Simulation summary

Within r2SCAN+rVV10, a surface O atom (bonded to 3 Hf, and to Mo of the adsorbate; 1.5 Å below the adsorbate-free surface's top heavy atom) beside the adsorbed product of the step O-H* + MoO2Cl2 → O-MoO2Cl* + HCl on hydroxylated monoclinic HfO2(-111), with 2.3 terminal OH and 2.3 bridging OH per nm² (coverage 0.76 per nm²) (remark: the product may have lower forms) is found to have a length of the shortest oxygen–hafnium bond of 2.17 Å, a longest O-Hf bond distance of 2.23 Å and a bond length between surface O and adsorbate Mo of 2.16 Å.